ZrTc$_2$ (Fd$\bar{3}$m, cubic) (wavelength: 633, thickness: 10) was studied in GGA-PBEsol, where its chroma equals 4, its solar absorptivity of a planar surface equals 31 %, its visible light transmittance of a film 10 nm thick equals 8 %, its width of the energy window where the principal components of Re ε differ in sign equals 0.00 eV, its reflectance difference between polarizations at 633 nm equals 0 points and its average C$_{abs}$/V of a small sphere in water (λ = 400–700 nm) equals 8.4 μm² per μm³. Within r²SCAN+rVV10, La3NiCl3 (Pm-3m) is found to have a largest atomic magnetic moment of 0.28 μ_B, a magnetization of 0.00 T, an abs(P(E$_F$)) of 0.0 % and an energy by which FM order is favored over the best competing order of -20.8 meV per magnetic atom. Within r²SCAN+rVV10, Nb2BS (P63/mmc) is found to have a theoretical VBM–CBM gap of 0.00 eV. Within DFT-LDA, Ni$_3$Pd$_3$Ge$_2$As (P$\bar{6}$2m, hexagonal) is found to have a mean atomic volume of 12.8 Å³ per atom.